Calculations on Ge1 S1 Se1 [No. 9] with r2SCAN yield a total magnetic moment per atom of 0.00 μB/atom.
With r2SCAN, we obtain for CsHgCl3 [Pnma] a total magnetic moment per atom of 0.00 μB/atom.